DFT results

Mo6W3V2Nb (No. 65) was studied in HSE06 (remark: doubtful: it includes the strain energy of another functional's geometry), where its formation enthalpy equals -0.06 eV atom⁻¹.